Calculated properties

Crystal	Symmetry	Theory	Optical dielectric constant (real part, 633 nm)	Imaginary part of the relative permittivity at 633 nm
SnSbSe₄	P2/m	r²SCAN+rVV10	11	4.3
AgZn₃Al₃	P6₃/m	r²SCAN	-42	22
Sr2RhPd3As4	P-4m2	r²SCAN	-5.4	9.5
Ta10Ge6B	P-31m	r²SCAN	2.9	25
NbVCAs	P6₃mc	r²SCAN	-0.48	22
Ti₃PN₂	P6₃/mmc	r²SCAN	-17	16
BaAu2InS4	I222	r²SCAN+rVV10	5.2	1.9
MgAg₁₂Al₆	R-3	r²SCAN	-16	19
Y3Ni4Ga4	I-43m	r²SCAN	-3.2	22
Mg₂Pd₃Sn	Cmmm	r²SCAN	-6.5	6.2
La₅PS₄	I4/mmm	r²SCAN+rVV10	-0.27	2.3
Hf₅P₆	C2/m	r²SCAN	4.2	11
Ni₂AgSi₄	R-3m	r²SCAN	6.2	16
Ti₄TaB₆	Cmmm	r²SCAN	4.4	20
Au₂AgIn	I-4m2	r²SCAN	-20	14
Sr₂MgAl	P4/mmm	r²SCAN	-7.4	13
W2N	P63/mmc	r²SCAN	4.7	20
CaNbRu₂	P4/mmm	r²SCAN	7.5	23
Pd₂Zn₆Al	C2/m	r²SCAN	-7.6	19
La₂AgZn₄In₃	P-4m2	r²SCAN	-2.5	22
Zn5Al3	Cmmm	r²SCAN	-19	15
ZrNi₃Si₂	P6/mmm	r²SCAN	2.0	15
Ba₂LaMg₉	R-3m	r²SCAN	-7.7	11
RhPdBi	P4/nmm	r²SCAN	-7.6	24
Hf₂VMn₃	R-3m	r²SCAN	6.0	23
ScCo₄Al	F-43m	r²SCAN	-7.0	23
SrPdSn₂Ge	I4mm	r²SCAN	4.1	23
BaZn3Sb3	P63/m	r²SCAN+rVV10	11	4.0
Ag5In	Cmmm	r²SCAN	-17	4.8
ZrPtCu	I4mm	r²SCAN	10	17
BaSrZn₁₀	Pmmm	r²SCAN	-5.1	28
Sr₂Pd₅Si₃	Ibam	r²SCAN	-10	11